Calculated properties

Compound & Space group & System & Method & Remark & λ_ep & Mean free path of electrons at 300 K [nm] & lab value \\
\hline
WRu2Zn & Fm-3m & - & r2SCAN & - & 0.117 & 21.46 & - \\
MgScRuCu & F-43m & - & r2SCAN & - & 0.111 & 20.73 & - \\
CoZnSi & P21/m & - & r2SCAN & - & 0.249 & 8.402 & - \\
AgAlMg & Cmcm, orthorhombic & on the lattice of MgCuAl & PBEsol & doubtful: a control may not isolate what it is meant to, or may not be quite as described & 0.427 & 11.62 & - \\
YRhPtPd & Pmmm & on the lattice of ScRhPtPd & PBEsol & - & 0.326 & 6.859 & - \\
rock-salt tantalum monocarbide & - & +3% uniaxial strain along [110] & PBEsol & - & 0.821 & 4.347 & unstrained TaC (Fm-3m): electron–phonon coupling constant = 0.62 \\
MoTa₂W₃ & Cmm2, orthorhombic & - & r2SCAN & - & 0.271 & 14.37 & - \\
VIr & Cmcm & - & r2SCAN & doubtful & 0.308 & 12.75 & - \\
AgAl7 & Fmmm & - & PBEsol & - & 0.491 & 12.50 & - \\
TiAl5 & Cm & - & r2SCAN & - & 0.368 & 10.25 & - \\
LiMgPtSn & F-43m & - & r2SCAN & - & 0.340 & 13.99 & - \\
AuTiZr & Imma, orthorhombic & - & PBEsol & doubtful & 1.033 & 1.156 & - \\